indium zinc oxide (amorphous, 1 In per 5 Zn), Zn atom (neighbours O at 1.94, 1.96, 1.96 and 2.11 Å; nearest metal Zn at 2.72 Å; 2.5 Å from the defect) at an O vacancy (charge +2; the missing O was bonded to 4 Zn; nearest metals Zn at 2.1 Å, Zn at 2.4 Å, Zn at 2.5 Å, Zn at 3.1 Å and Zn at 3.2 Å) by LAK ΔSCF on r²SCAN geometries (remark: not checked against measurements; a learned potential made the glass; includes a lasting rearrangement of the glass; without the cell's charged background, about 0.2 eV higher per unit of positive charge) => EB(Zn 2p) − ⟨EB(Zn 2p, defect-free film)⟩ 0.32 eV
clean GaAs(110) surface, etch step *GaCl2 + Cl2(g) → *GaCl2-Cl + Cl (on 1 As), where Cl is shared with Ga (Cl2 splitting its Cl-Cl bond; once the site has reacted with 2 Cl2), simulation cell of 1.35 nm² by r²SCAN+rVV10 (remark: not checked against measurements) => reaction energy from separated reactants to product -3.23 eV
a-InGaZnO₄ with 6.9 surface OH sites per nm², band of the Hf-O stretch of O bonded to Hf and two Zn (mixed with the symmetric Zn-O stretch of O bonded to Hf and two Zn; one mode per cell) at the reacting site before the step O-HfCl3* + H2O → O-HfCl2(OH)* + HCl (earlier: HfCl4 binds at O-H and loses Cl as HCl), in-plane cell area of 1.2 nm² by GGA-PBEsol (remark: one small patch, and a learned potential made the glass; other bonds also changed, which the equation doesn't show) => average length of the stretching bonds 1.934 Å
Al/Cu(111) (single adatom, 1.5% biaxial compression) by r²SCAN+rVV10 => minimum adatom–Cu distance in the ground-state adsorption geometry 2.41 Å, Δz from the clean surface's topmost atom, at the most stable binding site 1.90 Å, q_Bader at the most stable adsorption site 0.89 e, Hirshfeld spin moment (absolute value) of the adsorbed atom at its global-minimum adsorption site 0.00 Bohr magnetons, E_hcp − E_fcc 0.028 eV
bare hexagonal La2O3(0001), ordered monolayer of the amine C4H11N (R-NH2 → RNH2*, R = butyl) by optB88-vdW on rev-vdW-DF2 geometries (remark: this kind of calculation missed its lab check) => grafting density giving the lowest per-molecule energy (of 2.99, 3.74 and 4.99) 2.99 molecules/nm²
amorphous multicomponent oxide with In, Ga and Zn cations in a mole ratio of 3:1:2, In atom (bonded to 5 O; 3.44 Å from the defect) at interstitial H (charge +1; as a hydroxyl; nearest metals In at 2.4 Å, In at 2.4 Å, Ga at 2.4 Å, Zn at 2.6 Å and Zn at 3.2 Å) by r²SCAN (remark: such values missed their lab check, which had only other elements; a learned potential made the glass) => ¹¹⁵In quadrupolar coupling constant C_Q 110 MHz, ηQ 0.71
Al7BN8 (space group Cm), P on N's site, an ordered alloy, on the 2a site with 1 B + 3 Al neighbours at a mean 1.83 Å by r²SCAN (remark: this charge state isn't settled; may be far off, from a poor partition) => Bader charge on P for defect charge state q = -2 -2.10 e
the reaction Mo(NH2)(CO)4* → Mo(CO)4* + NH2* on Mo/N-terminated β-Mo2N(001) by harmonic transition-state theory on optB88-vdW//rev-vdW-DF2 (remark: the same calculation in rev-vdW-DF2 missed its lab check on barriers; a bond is so stretched that an adsorbate may be little more than its pieces; a ligand is bound by another atom than usual) => log10 of the reverse rate constant in s⁻¹ at 300 °C, per site at unit coverages 10.4
the third transition state in the aqueous cleavage of the Si-O bond of SiF3-OSi(OH)3 (a cluster model of SiO2) by acid hydrolysis with H3O⁺, 1 further explicit water, etchant at 1 mol/L, associative path; at this point: Si-O breaks by ωB97M-V/SMD//B3LYP-D4 => WBI(Si–O_leaving) 0.26, intrinsic atomic orbital partial charge on the central silicon atom 2.08 e, charge of the departing O atom in the intrinsic atomic orbital basis -0.84 e
SiH₃SiH₂SiH₂ adsorption on NiSi(111) terminated by both Ni and Si, bearing 1.9 preadsorbed ethylcyclopentadienyl ligands per nm², in-plane cell area 1.54 nm² by rev-vdW-DF2 (remark: this method missed its lab check on clean surfaces; the clean surface's cell may differ in width) => shift in adsorption energy vs. the clean surface (positive if weaker) 0.00 eV
non-crystalline CaMgSi₂O₆, reaction Si-O + NH3 → Si-NH2 + H-O of one molecule with one Si-O bond, breaking one 1.65 Å bond picked to give a low-energy product, where the target Si has 4 bonds to O and the outgoing O has 1 to Si and 2 to Mg, the breaking one meeting the others at 113° and 125° by r²SCAN on r²SCAN+rVV10 geometries (remark: barely checked against measurements; a learned potential made the glass; probably about 0.2 eV too low, to judge by coupled cluster on molecules; the search is unsure in glasses with a metal) => saddle-point energy (isolated molecule + pristine glass taken as zero) 2.39 eV
monoclinic hafnium oxide (space group #14), W_Hf-Sr_Hf, charge +1, spin 1/2, about C1 symmetry, nucleus: Hf with 7 O at 1.97 to 2.56 Å, 2.08 Å from the atom with the most spin by DD-PBE0 on HSE06 geometries (remark: this charge is never the stable one) => Voronoi spin population of the atom -0.013 electrons
reactant complex of the gas-phase oxidative addition RhCp + SiHCl3 → RhH(SiCl3)Cp, spin triplet by ωB97X-D3(BJ) => interatomic distance R(Si-H) for the bond cleaved during the reaction 1.47 Å, Mayer bond order of the reaction's scissile Si–H bond 0.94, separation of the rhodium and silicon atoms between which the reaction forms a bond 2.45 Å, rhodium-silicon bond order from Mayer analysis for the bond that the reaction forms 0.52, separation of the rhodium and hydrogen atoms between which the reaction forms a bond 3.03 Å, rhodium-hydrogen bond order from Mayer analysis for the bond that the reaction forms 0.00
hafnium substituted for molybdenum in a stack of amorphous Al₂O₃ sandwiched between Mo(110) electrodes with 6.2 extra oxygen atoms per square nanometer, outermost electrode layer at interface 1, site coordinated by 6 Mo + 3 O, 8.9×10¹³ cm⁻² by r²SCAN (remark: one site in one model; only its sign was checked against measurements) => change in the barrier to electrons at the gate electrode (positive when the effective work function goes up) -0.03 eV
Ta substituting for Si at the (211) twin boundary in C11b MoSi₂, 0.85 nm² per solute atom by r²SCAN (remark: not checked against measurements) => minimum segregation energy over all sites, relative to a substitutional site in bulk MoSi₂ (negative if bound) -2.73 eV
germanium vacancy close to the interface between SiO₂ and Si₀.₇₅Ge₀.₂₅(110) strained to the Si lattice constant, in the Si₀.₇₅Ge₀.₂₅, 6.8 Å away from interface 1, site bonded to 1 germanium and 3 silicon atoms by HISS (remark: one site in one model; one charge is only metastable; a nearby site is lower; a lower state of another sort isn't counted; not converged with the cell's size; the same calculation in HSE06 missed its lab check) => thermodynamic charge-state transition energy (+1/0) from the valence band top of Si₀.₇₅Ge₀.₂₅ -0.04 eV
gaseous Pt(CO)3(NH3), name: amminetricarbonylplatinum by binary-encounter-Bethe (BEB) theory on G0W0 levels//ωB97X-D3(BJ) (remark: not checked against measurements) => electron-impact TICS at 70 eV 19.7 Å², electron-impact TICS at 100 eV 19.7 Å², electron-impact TICS at 200 eV 16.3 Å², electron-impact TICS at 500 eV 9.94 Å², electron-impact TICS at 1000 eV 6.12 Å²
rock-salt lead selenide, Sb_Se, each chemical potential set to the energy per atom of the pure element by HSE06 (remark: not checked against measurements) => defect formation energy E^f for a mid-gap Fermi level 1.67 eV, lowest-formation-energy charge state at midgap -1 e, charge-state 0 formation energy (EF at the VB maximum) 2.00 eV, charge-state -1 formation energy (EF at the VB maximum) 2.03 eV
MgO(111) hydroxylated with 13.1 bridging OH nm⁻², etch step *Mg + *OH + HF(g) + HF(g) → *Mg-F + HF(g) + H2O(g) (HF turning OH into H2O, with a second HF as the proton's relay), simulation cell of 0.91 nm² by HSE06-D3(BJ)//r²SCAN+rVV10 => calculated band gap of the thin slab before the reaction step, including surface states 3.84 eV, highest occupied level of the slab relative to the vacuum level before reaction -4.51 eV, lowest unoccupied orbital energy of the initial slab on the absolute vacuum scale -0.67 eV
zinc-blende cadmium telluride, V_Te-In_Cd, charge +1, atom: Te with 3 Cd at 2.81 to 2.84 Å and 1 In at 3.11 Å, 3.1 Å from the defect by PBEsol ΔSCF on r²SCAN geometries (remark: such values missed their lab check, which had only other elements) => Te 3d binding energy shift with respect to the pristine bulk 0.04 eV
wurtzite gallium nitride (space group #186), Nᵢ-Mn_Ga, charge 0, spin 5/2, about C1 symmetry, nucleus: Mn with 5 N at 1.89 to 2.07 Å, part of the defect and with the most spin by HSE06 (remark: transition-metal guests' couplings missed their lab check; a state with opposed spins is lower; not HSE06's ground state; the orbital term is left out, and may be large) => smallest-magnitude principal value of the ⁵⁵Mn hyperfine tensor -57.5 MHz, ⁵⁵Mn principal hyperfine coupling constant of intermediate magnitude -85.3 MHz, ⁵⁵Mn hyperfine matrix eigenvalue with the largest absolute value -124 MHz, core contribution to the isotropic hyperfine coupling A_iso(⁵⁵Mn) -191 MHz
aluminum (Al) (space group #225), pair of hydrogen and nitrogen interstitials, supercell: 108 sites, separation: 2.30 Å, shared host neighbors: 2, Al neighbors: 4 for H, 4 for N by PBEsol on rescaled r²SCAN geometries (remark: not checked against measurements) => binding energy of the complex (positive if association is favoured) 0.131 eV
amorphous multicomponent oxide with In, Ga and Zn cations in a mole ratio of 4:1:1, O atom (bonded to 2 In and 1 Ga; 2.96 Å from the defect) at an O vacancy holding one H (charge -1; as H on metal; the missing O was bonded to 3 In and 1 Zn; nearest metals In at 1.9 Å, Zn at 2.2 Å, In at 2.3 Å, In at 2.5 Å and Ga at 3.2 Å) by r²SCAN (remark: not checked against measurements; a learned potential made the glass; it may ionize in a larger cell; metals trap two of the electrons, and in HSE06 such forms are almost never as stable as charge +1; without the cell's charged background, about 0.2 eV higher per unit of positive charge; with the core hole its sign may differ) => initial-state O 1s core-level binding energy shift relative to the O average in the defect-free film -0.52 eV, defect-induced initial-state shift in the O 1s binding energy of the same atom -0.28 eV
reaction of Ta(NH₂)₂Cl₃ with NH₃ to form Ta(NH₂)₃Cl₂ and HCl in the gas phase by transition-state theory with Eckart tunneling on r²SCAN-D4//ωB97X-D3(BJ) (remark: the same calculation in ωB97M-V missed its lab check on rates) => log10 k at 100 °C (high-pressure limit, k in cm³ molecule⁻¹ s⁻¹) -18.3, log10 k at 200 °C (high-pressure limit, k in cm³ molecule⁻¹ s⁻¹) -17.0, log10 k at 300 °C (high-pressure limit, k in cm³ molecule⁻¹ s⁻¹) -16.3, log10 k at 400 °C (high-pressure limit, k in cm³ molecule⁻¹ s⁻¹) -15.9
HfZrO4 (space group Pc), C on O's site next to Y on Hf's site, polar orthorhombic phase, Hf and Zr in alternate (001) planes, charge 0, spin 1/2, on the O site with 2 Hf and 2 Zr at a mean 2.19 Å, about C1 symmetry, nucleus: O with 1 C at 1.43 Å, 2 Zr at 2.17 to 2.22 Å and 2 Hf at 2.58 to 2.73 Å, 1.43 Å from the atom with the most spin by r²SCAN on HSE06 geometries (remark: this charge is never the stable one; in a test radical the isotropic part was over 25% off the all-electron value) => ¹⁷O hyperfine coupling (Axx + Ayy + Azz)/3 -22.4 MHz, anisotropic part b of the ¹⁷O hyperfine interaction (A∥ = a_iso + 2b) -17.5 MHz
dissociation of adsorbed Al(CH₃)₂Cl into adsorbed Al(CH₃)Cl and CH₃ on the Al/Ni-terminated NiAl(110) surface bearing 7.5 Cl atoms per nm², in-plane cell area 0.94 nm² by r²SCAN+rVV10//rev-vdW-DF2 (remark: the same calculation in rev-vdW-DF2 missed its lab check on clean surfaces' barriers; the layer rearranges into a higher form than its reference, and a lower one may exist; an adsorbed state may be short-lived; only an estimate, as no saddle converged) => activation barrier relative to the adsorbed reactant 0.69 eV
TiSi2 (space group Fddd), free-standing 0.62 nm thick (010) film, with a the shortest axis and c the longest, 9 atomic layers, both faces Si-terminated and cut 0.72 Å above the next Ti layer, with 4.9 F atoms/nm² adsorbed in an ordered layer on the top face, 300 K, current along [100] by r²SCAN (remark: not checked against measurements) => ballistic conductance per unit width at E − EF = -0.2 eV 2.82 G₀/nm, ballistic conductance per unit width at E − EF = -0.1 eV 2.42 G₀/nm, ballistic conductance per unit width at E − EF = +0.1 eV 2.46 G₀/nm, ballistic conductance per unit width at E − EF = +0.2 eV 3.13 G₀/nm
amorphous Ga2O3, O atom (bonded to 2 Ga; 2.62 Å from the defect) at an O vacancy (charge +2; the missing O was bonded to 3 Ga; nearest metals Ga at 1.9 Å, Ga at 2.1 Å, Ga at 2.4 Å, Ga at 3.5 Å and Ga at 3.5 Å) by LAK on r²SCAN geometries (remark: such values missed their lab check; a learned potential made the glass) => C_Q(¹⁷O) 5.39 MHz
amorphous multicomponent oxide with In, Ga and Zn cations in a mole ratio of 3:1:1, In atom (bonded to 6 O; 3.05 Å from the defect) at an O vacancy holding one H (charge -1; as H on metal; the missing O was bonded to 3 In and 1 Ga; nearest metals Ga at 1.6 Å, In at 1.8 Å, In at 2.3 Å, In at 2.7 Å and In at 3.4 Å) by LAK on r²SCAN geometries (remark: such values missed their lab check, which had only other elements; a learned potential made the glass; metals trap two of the electrons, and in HSE06 such forms are almost never as stable as charge +1) => ¹¹⁵In quadrupolar coupling constant C_Q -344 MHz
Ti₂AlC (space group #194), Cr hopping between interstitial positions by optB86b-vdW on r²SCAN geometries (remark: not checked against measurements) => migration barrier within the (001) plane 0.27 eV, upper bound on the 3D migration barrier 4.48 eV, dissolution energy of Cr at the rate-limiting saddle point (reference: bulk chromium) 2.49 eV
H interstitial near the HfO₂/GaN(0001) interface, 2.5 Å into the GaN from interface 1, the Ga face, (0001), of GaN against HfO2, bonded to 1 N at charge +1, bonded to 3 Ga at charge -1, Fermi level at the VBM of GaN, against H2 molecules by HSE06 (remark: one site in one model; not checked against measurements) => formation energy of the defect with charge q = +1 -0.80 eV, formation energy of the defect with charge q = 0 2.99 eV, formation energy of the defect with charge q = -1 4.89 eV
intermediate of H₂F₃⁻-mediated Si-N bond scission in Si(NHSiH₃)(OH)₂-NHSiH₃ (silicon nitride cluster model) in aqueous solution, 3 further explicit waters, etchant at 1 mol/L, associative path; at this point: adduct by B3LYP-D4/C-PCM => r(Si–N_leaving) 1.998 Å, new Si–F bond length 1.724 Å, bond angle between the newly attached and departing groups 177 °